According to PBEsol, Ga$_{5}$AlAs$_{5}$P [No. 156] has a formation energy of -0.33 eV/atom.

According to PBEsol, PdCo2Si6 [P-3m1] (remark: doubtful: it includes the strain energy of another functional's geometry) has a formation energy of -0.47 eV/atom.